First-principles data

Ta7Nb (I4/mmm), (100) surface, 9.3 Å film by DFT-PBEsol => surface energy σ 2.6 J/m^2